We ran rev-vdW-DF2 on the reaction Ru(EtCp)2(g) + 14 NH3(g) → Ru(s) + 14 HCN(g) + 23 H2(g) (remark: this method missed its lab check, putting depositions too far uphill) and found that its ΔE_elec of reaction is 30.83 eV, its reaction free energy at 200 °C with each gas at 1 bar is 11.30 eV, its reaction free energy at 300 °C with each gas at 1 bar is 8.34 eV and its reaction free energy at 400 °C with each gas at 1 bar is 5.32 eV. When the reaction Mo(N(CH3)2)4(g) + 4 H2(g) → Mo(s) + 2 N2(g) + 8 CH4(g) is calculated with RPBE//rev-vdW-DF2 (remark: this method missed its lab check, putting depositions too far uphill), the ΔE_elec of reaction is -7.71 eV, the reaction free energy at 200 °C with each gas at 1 bar is -11.17 eV, the reaction free energy at 300 °C with each gas at 1 bar is -11.91 eV and the reaction free energy at 400 °C with each gas at 1 bar is -12.62 eV. We ran r2SCAN+rVV10//rev-vdW-DF2 on the reaction Rh(CH2CHCH2)(CO)2(g) + 17/2 O3(g) → Rh(s) + 3 CO2(g) + 2 CO(g) + 17/2 O2(g) + 5/2 H2O(g) (remark: this method missed its lab check, putting depositions too far uphill) and found that its ΔE_elec of reaction is -31.95 eV, its reaction free energy at 200 °C with each gas at 1 bar is -36.20 eV, its reaction free energy at 300 °C with each gas at 1 bar is -37.10 eV and its reaction free energy at 400 °C with each gas at 1 bar is -37.98 eV.